First-principles data

At the DFT (PBEsol) level, Fe4PtPd in F-43m shows a K_0 of 213 GPa.
According to DFT (PBEsol), BaBi2 in Fd-3m has a K_0 of 41 GPa.